{"compound": "trigonal NbTiCN", "space_group": "P3m1", "method": "PBE", "ΔEf [eV/atom]": -0.75}